monoclinic Cs₃RhF₆ (cesium rhodium fluoride) (C2/m), -2% strain applied along the [010] axis
functional: r2SCAN
distance from rhodium to the furthest atom in its first coordination sphere: 1.998 Å
average strain perpendicular to the loading direction: 0.737 %